formula & symmetry & case & theory & CBM effective mass [mₑ] \\
\hline
orthorhombic AlAsO4 & C222_1, no. 20 & -2% equibiaxial strain in (001) & HSE06 & 0.52 \\